Computed values

## the reaction AlBr3* → AlBr2* + Br* on Al/Sc-terminated Al3Sc(111)
optB88-vdW//rev-vdW-DF2 results
remark: the same calculation in rev-vdW-DF2 missed its lab check
forward barrier Ea,fwd, referenced to the adsorbed reactant: 0.10 eV
Ea,app (from the gas-phase reactant): -1.98 eV

## dissociation of adsorbed SiF2I2 into adsorbed SiFI2 and F on the Co/Si-terminated CoSi(100) surface
rev-vdW-DF2 results
remark: this method missed its lab check; only an estimate, as no saddle converged
forward barrier Ea,fwd, referenced to the adsorbed reactant: 0.61 eV
Ea,app (from the gas-phase reactant): -0.65 eV

## the reaction Ru(CH2CHCHCH2)* → Ru(CH2CHCCH2)* + H* on Ru(10-15)
rev-vdW-DF2 results
remark: this method missed its lab check
forward barrier Ea,fwd, referenced to the adsorbed reactant: 0.95 eV

## SiCl2CH3* → CH3* + SiCl2* step on the Si-terminated ZrSi2(021) slab (bulk axes ordered c < a < b)
optB88-vdW//rev-vdW-DF2 results
remark: the same calculation in rev-vdW-DF2 missed its lab check
forward barrier Ea,fwd, referenced to the adsorbed reactant: 1.69 eV

## the reaction cyclo[C(CH2CH3)(SiI3)CHCHCHCH]* → cyclo[C(CH2CH3)(SiI2)CHCHCHCH]* + I* on Ni-terminated δ-Ni2Si(100) (axes b < a < c)
RPBE//rev-vdW-DF2 results
forward barrier Ea,fwd, referenced to the adsorbed reactant: 0.73 eV
Ea,app (from the gas-phase reactant): 0.36 eV

## the reaction CHCO* → CH* + CO* on Mo(321)
optB88-vdW//rev-vdW-DF2 results
remark: the same calculation in rev-vdW-DF2 missed its lab check; the saddle has no imaginary mode on a rigid slab
forward barrier Ea,fwd, referenced to the adsorbed reactant: 0.77 eV

## N-transfer step from adsorbed NHN to the Ir(111) surface, NHN* → NH* + N*
r2SCAN+rVV10//rev-vdW-DF2 results
remark: the same calculation in rev-vdW-DF2 missed its lab check
forward barrier Ea,fwd, referenced to the adsorbed reactant: 1.25 eV

## SiI3CH2CHCH2(ads) → CH2CHCH2(ads) + SiI3(ads) on RhSi(011) with Si termination, MnP structure type, axes b < a < c
rev-vdW-DF2 results
remark: this method missed its lab check; a reactant or product has no intact minimum
forward barrier Ea,fwd, referenced to the adsorbed reactant: 0.88 eV
Ea,app (from the gas-phase reactant): -0.61 eV

## dissociation of adsorbed AlH2Cl into AlHCl* and H* on Al-terminated θ-CuAl2(001)
rev-vdW-DF2 results
remark: this method missed its lab check
forward barrier Ea,fwd, referenced to the adsorbed reactant: 0.38 eV
Ea,app (from the gas-phase reactant): -1.39 eV

## Co(acac)2(ad) → Co(CH3C(O)CHC(CH2)O)(acac)(ad) + H(ad) on the (0001) face of cobalt, acac: acetylacetonate
RPBE//rev-vdW-DF2 results
remark: it probably has a faster way to split; the reactant is unbound in this method, so this means little
forward barrier Ea,fwd, referenced to the adsorbed reactant: 0.60 eV

## H-transfer step from adsorbed HN(CH3)2 to the Ni(111) surface, HN(CH3)2* → CH3NHCH2* + H*
r2SCAN+rVV10//rev-vdW-DF2 results
remark: the same calculation in rev-vdW-DF2 missed its lab check
forward barrier Ea,fwd, referenced to the adsorbed reactant: 0.87 eV
Ea,app (from the gas-phase reactant): -0.45 eV

## dissociation of adsorbed SiF2N(CH3)2 into SiFN(CH3)2* and F* on Si-terminated t-MoSi2(112) (tetragonal)
RPBE//rev-vdW-DF2 results
forward barrier Ea,fwd, referenced to the adsorbed reactant: 0.65 eV